Simulation summary

Ag$_3$Au [C2/m]; EAM (force field); atomic volume: 17 Å3/atom